Calculated properties

With HSE06+D3(BJ), we obtain for the H interstitial near the amorphous Al2O3/monolayer MoS2 interface (0.4 Å into the monolayer MoS2 from interface 1, bonded to 1 O at charge +1, bonded to 1 S at charge -1) (remark: one site in one model; this method missed its lab check) an isotropic part of the 95Mo hyperfine tensor at the atom with the largest spin, charge state 0 of 43.3 MHz.